Simulation summary

compound	space group	case	method	total magnetic moment per atom [μ_B/atom]
rhombohedral Ga3Fe4Mg	#166	at a pressure of 8 GPa	DFT-PBEsol	0.46
EuHCl	P4/nmm	+0.5% uniaxial strain along [110]	DFT-HSE06	2.33
paramontroseite VO2	-	-2% uniaxial strain parallel to [001]	BEEF-vdW	0.33
tetragonal RhCo4	#87	-	DFT-r2SCAN	1.70